DFT results

PET-OMat-S (machine-learned potential) predicts that W2RuNi (P4/mmm) has a bulk elastic modulus of 275 GPa.

DFT-PBEsol predicts that Fe3Co2PdNi6 (Pmm2) has a magnetic moment of 1.28 μB/atom.

BEEF-vdW gives NbSnPtTe6 (R3) a mean atomic volume of 31.1 Å³ per atom.

rev-vdW-DF2 gives Re2MoTe6 (C2/m) (in the unit cell of Ta2MoTe6) an electronic DOS in a window of about ±0.2 eV centered on the Fermi energy of 0.847 states/eV per atom.

DFT-HSE06 predicts that AuNi2VS4 (P-42m) has a maximum local spin moment of 0.913 μB.

rVV10 predicts that CTe2 (Cmce) has a mean atomic volume of 33.1 Å³ per atom.

DFT-HSE06 predicts that Ba2Pd3As3 (Immm) has a mean atomic volume of 22.6 Å³ per atom.

r2SCAN+D3(BJ) predicts that BaCu2Sb2 (P4/nmm) (remark: doubtful: it includes the strain energy of another functional's geometry) has an E_form of -0.55 eV/atom.